{"compound": "CuZr4Se8", "space_group": "F-43m", "method": "r2SCAN meta-GGA", "imaginary part of the interband dielectric function at 0.5 eV": 1.1, "imaginary part of the interband dielectric function at 0.75 eV": 1.3, "imaginary part of the interband dielectric function at 1 eV": 1.6, "imaginary part of the interband dielectric function at 1.25 eV": 2.0, "imaginary part of the interband dielectric function at 1.5 eV": 3.7, "imaginary part of the interband dielectric function at 2 eV": 13}
{"compound": "CaRhIrAs2", "space_group": "I-4m2", "method": "r2SCAN meta-GGA", "imaginary part of the interband dielectric function at 0.5 eV": 54, "imaginary part of the interband dielectric function at 0.75 eV": 36, "imaginary part of the interband dielectric function at 1 eV": 20, "imaginary part of the interband dielectric function at 1.25 eV": 14, "imaginary part of the interband dielectric function at 1.5 eV": 14, "imaginary part of the interband dielectric function at 2 eV": 14}
{"compound": "Ca2TiIr3Ge4", "space_group": "P-4m2", "method": "r2SCAN meta-GGA", "imaginary part of the interband dielectric function at 3 eV": 7.7, "imaginary part of the interband dielectric function at 5 eV": 6.5}
{"compound": "FeCo2Ni", "space_group": "P4/mmm", "method": "r2SCAN meta-GGA", "imaginary part of the interband dielectric function at 3 eV": 18, "imaginary part of the interband dielectric function at 5 eV": 4.8}
{"compound": "Ce2CrIrP2O2", "space_group": "P-4m2", "method": "r2SCAN meta-GGA", "imaginary part of the interband dielectric function at 3 eV": 7.9, "imaginary part of the interband dielectric function at 5 eV": 6.6}
{"compound": "Ca2Pd3AuAs4", "space_group": "P-4m2", "method": "r2SCAN meta-GGA", "imaginary part of the interband dielectric function at 3 eV": 8.1, "imaginary part of the interband dielectric function at 5 eV": 6.7}
{"compound": "Sr2CuAu3As4", "space_group": "P-4m2", "method": "r2SCAN meta-GGA", "imaginary part of the interband dielectric function at 3 eV": 12, "imaginary part of the interband dielectric function at 5 eV": 7.8}
{"compound": "CaAu2InGa", "space_group": "P4/nmm", "method": "r2SCAN meta-GGA", "imaginary part of the interband dielectric function at 0.5 eV": 97, "imaginary part of the interband dielectric function at 0.75 eV": 65, "imaginary part of the interband dielectric function at 1 eV": 37, "imaginary part of the interband dielectric function at 1.25 eV": 26, "imaginary part of the interband dielectric function at 1.5 eV": 22, "imaginary part of the interband dielectric function at 2 eV": 14}
{"compound": "MgPt2Zn5", "space_group": "Immm", "method": "r2SCAN meta-GGA", "imaginary part of the interband dielectric function at 0.5 eV": 72, "imaginary part of the interband dielectric function at 0.75 eV": 61, "imaginary part of the interband dielectric function at 1 eV": 34, "imaginary part of the interband dielectric function at 1.25 eV": 27, "imaginary part of the interband dielectric function at 1.5 eV": 23, "imaginary part of the interband dielectric function at 2 eV": 14}
{"compound": "La2Zn2Ge", "space_group": "C2/m", "method": "r2SCAN meta-GGA", "imaginary part of the interband dielectric function at 0.5 eV": 57, "imaginary part of the interband dielectric function at 0.75 eV": 51, "imaginary part of the interband dielectric function at 1 eV": 40, "imaginary part of the interband dielectric function at 1.25 eV": 30, "imaginary part of the interband dielectric function at 1.5 eV": 26, "imaginary part of the interband dielectric function at 2 eV": 27}
{"compound": "CrRh", "space_group": "Cmmm", "method": "r2SCAN meta-GGA", "imaginary part of the interband dielectric function at 3 eV": 25, "imaginary part of the interband dielectric function at 5 eV": 8.9}
{"compound": "ZrTa4Ir5", "space_group": "P4/mmm", "method": "r2SCAN meta-GGA", "imaginary part of the interband dielectric function at 0.5 eV": 61, "imaginary part of the interband dielectric function at 0.75 eV": 23, "imaginary part of the interband dielectric function at 1 eV": 8.9, "imaginary part of the interband dielectric function at 1.25 eV": 6.7, "imaginary part of the interband dielectric function at 1.5 eV": 7.8, "imaginary part of the interband dielectric function at 2 eV": 16}
{"compound": "W3Mo", "space_group": "R-3m", "method": "r2SCAN meta-GGA", "imaginary part of the interband dielectric function at 0.5 eV": 16, "imaginary part of the interband dielectric function at 0.75 eV": 27, "imaginary part of the interband dielectric function at 1 eV": 19, "imaginary part of the interband dielectric function at 1.25 eV": 17, "imaginary part of the interband dielectric function at 1.5 eV": 19, "imaginary part of the interband dielectric function at 2 eV": 27}
{"compound": "Zr3Ga2", "space_group": "P4/mbm", "method": "r2SCAN meta-GGA", "imaginary part of the interband dielectric function at 0.5 eV": 92, "imaginary part of the interband dielectric function at 0.75 eV": 64, "imaginary part of the interband dielectric function at 1 eV": 33, "imaginary part of the interband dielectric function at 1.25 eV": 24, "imaginary part of the interband dielectric function at 1.5 eV": 19, "imaginary part of the interband dielectric function at 2 eV": 11}
{"compound": "SrPtZnAl", "space_group": "R3m", "method": "r2SCAN meta-GGA", "imaginary part of the interband dielectric function at 0.5 eV": 16, "imaginary part of the interband dielectric function at 0.75 eV": 45, "imaginary part of the interband dielectric function at 1 eV": 40, "imaginary part of the interband dielectric function at 1.25 eV": 22, "imaginary part of the interband dielectric function at 1.5 eV": 14, "imaginary part of the interband dielectric function at 2 eV": 7.5}
{"compound": "V2Ir9Pt", "space_group": "P4/mmm", "method": "r2SCAN meta-GGA", "imaginary part of the interband dielectric function at 3 eV": 24, "imaginary part of the interband dielectric function at 5 eV": 8.3}
{"compound": "Zr10IrSb5", "space_group": "I422", "method": "r2SCAN meta-GGA", "imaginary part of the interband dielectric function at 0.5 eV": 71, "imaginary part of the interband dielectric function at 0.75 eV": 55, "imaginary part of the interband dielectric function at 1 eV": 42, "imaginary part of the interband dielectric function at 1.25 eV": 31, "imaginary part of the interband dielectric function at 1.5 eV": 25, "imaginary part of the interband dielectric function at 2 eV": 15}
{"compound": "Ca3Ag4Al2", "space_group": "C2/m", "method": "r2SCAN meta-GGA", "imaginary part of the interband dielectric function at 3 eV": 3.9, "imaginary part of the interband dielectric function at 5 eV": 4.2}
{"compound": "Ta2VCr3", "space_group": "R-3m", "method": "r2SCAN meta-GGA", "imaginary part of the interband dielectric function at 3 eV": 20, "imaginary part of the interband dielectric function at 5 eV": 12}
{"compound": "MgHfSn2", "space_group": "R-3m", "method": "r2SCAN meta-GGA", "imaginary part of the interband dielectric function at 3 eV": 26, "imaginary part of the interband dielectric function at 5 eV": 5.3}
{"compound": "Ca3Au8Bi", "space_group": "R3m", "method": "r2SCAN meta-GGA", "imaginary part of the interband dielectric function at 3 eV": 9.5, "imaginary part of the interband dielectric function at 5 eV": 5.5}
{"compound": "Sr3Ni3Zn", "space_group": "Cmcm", "method": "r2SCAN meta-GGA", "imaginary part of the interband dielectric function at 3 eV": 10, "imaginary part of the interband dielectric function at 5 eV": 2.4}
{"compound": "La2AlSi2", "space_group": "P4/mbm", "method": "r2SCAN meta-GGA", "imaginary part of the interband dielectric function at 3 eV": 16, "imaginary part of the interband dielectric function at 5 eV": 8.9}
{"compound": "CaYIr2Ge4", "space_group": "Immm", "method": "r2SCAN meta-GGA", "imaginary part of the interband dielectric function at 3 eV": 11, "imaginary part of the interband dielectric function at 5 eV": 9.9}
{"compound": "Mg3Pt2Sn", "space_group": "Pmc21", "method": "r2SCAN meta-GGA", "imaginary part of the interband dielectric function at 3 eV": 7.9, "imaginary part of the interband dielectric function at 5 eV": 5.7}
{"compound": "SrAuZn2In", "space_group": "Imm2", "method": "r2SCAN meta-GGA", "imaginary part of the interband dielectric function at 0.5 eV": 58, "imaginary part of the interband dielectric function at 0.75 eV": 25, "imaginary part of the interband dielectric function at 1 eV": 28, "imaginary part of the interband dielectric function at 1.25 eV": 27, "imaginary part of the interband dielectric function at 1.5 eV": 23, "imaginary part of the interband dielectric function at 2 eV": 14}
{"compound": "Ca3Pt6SiB2", "space_group": "R-3m", "method": "r2SCAN meta-GGA", "imaginary part of the interband dielectric function at 0.5 eV": 83, "imaginary part of the interband dielectric function at 0.75 eV": 43, "imaginary part of the interband dielectric function at 1 eV": 32, "imaginary part of the interband dielectric function at 1.25 eV": 28, "imaginary part of the interband dielectric function at 1.5 eV": 20, "imaginary part of the interband dielectric function at 2 eV": 13}
{"compound": "SrPtAl", "space_group": "P213", "method": "r2SCAN meta-GGA", "imaginary part of the interband dielectric function at 3 eV": 8.3, "imaginary part of the interband dielectric function at 5 eV": 3.9}
{"compound": "YIr2Al2", "space_group": "P4/nmm", "method": "r2SCAN meta-GGA", "imaginary part of the interband dielectric function at 0.5 eV": 49, "imaginary part of the interband dielectric function at 0.75 eV": 38, "imaginary part of the interband dielectric function at 1 eV": 21, "imaginary part of the interband dielectric function at 1.25 eV": 16, "imaginary part of the interband dielectric function at 1.5 eV": 22, "imaginary part of the interband dielectric function at 2 eV": 23}
{"compound": "Ca6RhAu2", "space_group": "P-62m", "method": "r2SCAN meta-GGA", "imaginary part of the interband dielectric function at 3 eV": 4.4, "imaginary part of the interband dielectric function at 5 eV": 4.0}
{"compound": "Sr5MgGa4", "space_group": "P4/mmm", "method": "r2SCAN meta-GGA", "imaginary part of the interband dielectric function at 0.5 eV": 47, "imaginary part of the interband dielectric function at 0.75 eV": 41, "imaginary part of the interband dielectric function at 1 eV": 23, "imaginary part of the interband dielectric function at 1.25 eV": 18, "imaginary part of the interband dielectric function at 1.5 eV": 17, "imaginary part of the interband dielectric function at 2 eV": 11}
{"compound": "Ca3Al5", "space_group": "Cmcm", "method": "r2SCAN meta-GGA", "imaginary part of the interband dielectric function at 0.5 eV": 33, "imaginary part of the interband dielectric function at 0.75 eV": 30, "imaginary part of the interband dielectric function at 1 eV": 34, "imaginary part of the interband dielectric function at 1.25 eV": 33, "imaginary part of the interband dielectric function at 1.5 eV": 30, "imaginary part of the interband dielectric function at 2 eV": 25}